crystal; space group; system; experiment; theory; remark; result
LaIn₂; No. 74; -; -; DFT (r2SCAN); -; formation energy -0.67 eV/atom
Y₇Sc₂₄MoO₄₈; No. 148; -; -; DFT (r2SCAN); -; "shear modulus 79 GPa; Young's modulus 206 GPa"
Ba₆ThO₈; No. 225; -; -; DFT (r2SCAN); -; "shear modulus 37 GPa; Young's modulus 94 GPa"
SbSiTe₃; No. 148; -; -; DFT (r2SCAN); -; bulk modulus 17 GPa
Cu₂CdGeTeSe₃; No. 8; -; -; DFT (r2SCAN); -; "shear modulus 24 GPa; Young's modulus 64 GPa"
Tb₃InC; No. 221; -; -; DFT (r2SCAN); -; volume 24.1 Å³/atom
Hf15VO32; P1; (2-10) surface; -; DFT (r2SCAN); may be polar; surface energy 1.50 J/m2
CaPtCu; No. 74; (211) facet; -; r2SCAN+rVV10; -; surface energy 1.41 J/m2
GaTe; I4/mcm; face: (0 0 1); -; r2SCAN+rVV10, with faces that a learned potential relaxed and DFT didn't; -; formation energy of a 5 nm particle, from slabs that a learned potential relaxed and DFT didn't -0.146 eV per atom
Zr₄BN₃; No. 221; (100) facet; -; RPBE; -; adsorption energy of H by RPBE -0.27 eV
Y₃Mg₂CrS₈; No. 166; -; -; hybrid DFT (HSE06); -; "computed least direct gap 2.47 eV; computed band gap with spin-orbit coupling 2.28 eV"
Mn₁₆TiSi₁₅O₄₈; No. 1; (1̄11) facet; -; DFT (r2SCAN); -; surface energy 0.83 J/m2
chalcopyrite BeSiAs₂; -; -; -; hybrid DFT (HSE06); -; "computed least direct gap 1.65 eV; density 4.12 g/cm³; energy above competing phases -111 meV/atom"
Cu2Ga2SeS3; C2; -; -; an optimally tuned hybrid (PBE-based, with a spin-orbit correction); -; computed excess of the least direct gap over the band gap, by the optimally tuned hybrid 0.00 eV
strontium fluorosilicate; No. 148; -; -; DD-r2SCANH with spin-orbit coupling; -; computed band gap 14.13 eV
SnIrSe; P21/c; temperature: 300; -; r2SCAN+rVV10; -; lattice thermal conductivity along c at 300 K by the Boltzmann equation in r2SCAN 15.46 W/(m K)
Ba₃AlSb₃; No. 64; -; density = 4.998 g/cm³ (orthorhombic, calculated from the unit cell, X-ray diffraction); DFT (r2SCAN); -; "density 4.87 g/cm³; energy above competing phases -38 meV/atom; cohesive energy 3.62 eV/atom"
Cd₂CoTeO₆; No. 14; -; -; r2SCAN+U; -; "density 7.27 g/cm³; energy above competing phases 6 meV/atom"
RhBe₈Sn₃Si₄As₁₆; No. 82; -; -; r2SCANh; -; "largest atomic moment 0.39 μB; magnetisation 0.02 T"
n = 2 Ruddlesden–Popper Sr₃Ti₂O₇; -; carriers: electrons; -; HSE06 with spin-orbit coupling where it matters, over all directions; -; mean electron effective mass 0.63 m_e
AgCdInS₃; No. 8; -; -; hybrid DFT (HSE06); -; "complexity factor of the holes in HSE06 6.5; hole mass in HSE06, in the lightest direction 0.31 mₑ; least vertical distance from the holes' band to the next, near its edge, in HSE06 0.34 eV; assured complexity factor of the holes in HSE06 4.9; assured density-of-states mass of the holes in HSE06 2.03 mₑ"
Tl₂BeGeTe₄; No. 121; -; -; r2SCAN+rVV10; -; "density 7.04 g/cm³; energy above competing phases 19 meV/atom; cohesive energy 3.12 eV/atom"
KPb₃Te₄; No. 65; face: (2 0 1); -; r2SCAN+rVV10; -; surface energy of the lowest termination of (201) 0.19 J/m²
Y₃Pt₂In₃; No. 189; (112̄1) facet; -; DFT (r2SCAN); on the YPt side of (11−21), S next to Y, H to Pt and Y; "barrier to splitting adsorbed H2S in r2SCAN 0.02 eV; energy of H2S's fragments side by side in r2SCAN -1.96 eV; transition-state energy for splitting H2S in r2SCAN -0.657 eV"